Simulation summary

Al2Si3C4O (Cmc21) by HSE06 -> calculated least direct gap 3.63 eV
Al2Si8C9O (#26) by HSE06 -> calculated least direct gap 3.48 eV
HfCa2GeO6 (#14) by HSE06 -> calculated least direct gap 6.40 eV, calculated band gap with spin-orbit coupling 6.27 eV
LuBN2 (R-3c) by HSE06 -> calculated least direct gap 3.72 eV, calculated band gap with spin-orbit coupling 3.69 eV
ordered Ba0.5Sr0.5O (#166) by HSE06 -> calculated least direct gap 4.00 eV, calculated band gap with spin-orbit coupling 3.94 eV
ordered In0.25Al0.75N (#121) by HSE06 -> calculated least direct gap 3.80 eV
Cd2Ba3As2F4 (#139) by HSE06 -> calculated least direct gap 1.77 eV, calculated band gap with spin-orbit coupling 1.66 eV
NH4NaLi2Lu3Be2F17 (#159) by HSE06 -> calculated least direct gap 8.91 eV